Computed values

Compound	System	Method	Remark	Result
near-interface V_N, SiO2 on the polar faces of GaN	0.7 Å into the GaN from interface 2 (N-face (000-1) GaN against SiO2), site bonded to 3 Ga + 1 Si	HSE06	one site in one model; the defect moves or rebonds away from this site; this method missed its lab check	isotropic Ga-69 hyperfine coupling of the atom with the most spin (charge state +2) 1356.0 MHz
oxygen vacancy in amorphous mixed In–Mg oxide, metal ratio In:Mg = 5:1	-	DD-PBE0	a learned potential made the glass; not checked against measurements; only 6 of 24 sites gave a value; in r2SCAN it would probably ionise first at most sites; a larger cell would probably lower r2SCAN's barrier at most sites	standard deviation over sites of the lowest single-hop barrier (charge 0, the vacancy moves) 0.37 eV
4-atom titanium nucleus on the clean monoclinic HfO2(-111) surface	lowest-energy structure found, unreacted with the surface	rev-vdW-DF2	the same calculation in r2SCAN+rVV10 missed its lab check	energy per atom relative to the bulk metal 1.30 eV; binding energy per atom against free atoms (positive if bound) 4.08 eV
c-BN	defect pair of S substituting for N and S substituting for N, lowest-energy structure taken separately for each charge	DD-r2SCAN	the pair may not be bound; not checked against measurements	relaxation volume (charge +2, Fermi level at the valence band top) 18.8 Å³; relaxation volume (charge +2, Fermi level at the conduction band bottom) 20.0 Å³; slope of the formation energy with tensile biaxial strain in the (001) plane (charge +2, Fermi level at the valence band top, minimum over orientations) -758 meV/%; slope of the formation energy with tensile biaxial strain in the (001) plane (charge +2, Fermi level at the valence band top, maximum over orientations) -750 meV/%; slope of the formation energy with tensile strain under uniaxial stress along [110] (charge +2, Fermi level at the valence band top, minimum over orientations) -394 meV/%; slope of the formation energy with tensile strain under uniaxial stress along [110] (charge +2, Fermi level at the valence band top, maximum over orientations) -364 meV/%
bilayer In2S3 in the α-In2Se3 structure, fourfold sides pointing away from the interface, on the sliding path from AbBcA BaCcB to AbBcA CbAaC stacking	anion sites in capitals, lowest plane first, at a biaxial strain of -2%	r2SCAN+rVV10	not checked against measurements; a layer's own planes slip at some shifts, so it may keep its form only by symmetry; a change to the β form may be easier than sliding	sliding barrier 18.19 meV per unit cell; sliding barrier per area 1.462 meV/Å²
bcc Fe	substitutional Mg atom	RPBE	this method missed its lab check	isotropic principal value of the elastic dipole (positive if it expands the crystal) 7.5 eV
SiHCl3* → SiCl3* + H* step on Si-terminated t-WSi2(112) at a CH3 precoverage of 4.8 nm⁻²	1.24 nm² surface supercell	optB88-vdW//rev-vdW-DF2	the same calculation in rev-vdW-DF2 missed its lab check on clean surfaces' barriers; the layer rearranges into a higher form than its reference, and a lower one may exist; it binds differently on the clean surface	energy of the transition state less that on the clean surface, both relative to the gas 1.13 eV
polar Pca2_1 Hf0.5Zr0.5O2(001) slab between the (110) faces of two tungsten electrodes shorted together	8 cation planes thick, ordered alloy, bcc W strained to fit the film, abrupt single-domain model, polarization counted from cubic fluorite, with V in place of all the outermost cations and 1/2 O added for each outermost cation at its top interface	PBEsol on r2SCAN+rVV10 geometries	not checked against measurements; sensitive to spin; such voltages were far off in lab checks, mostly with the wrong sign	built-in voltage (top electron barrier minus bottom, at zero displacement field) 0.39 V